crystal  symmetry  case  method  remark  smallest Zn-Te bond distance at the Zn core [Å]  length of the most extended zinc–tellurium bond at the zinc core [Å]
zinc telluride (ZnTe)  F-43m, #216  30° partial dislocation of Shockley type, Burgers vector 1/6⟨112⟩, line along ⟨110⟩, glide plane (111), lowest core structure found, dipole array with cores 21 Å apart  DFT-r2SCAN  not checked against measurements  2.56  2.72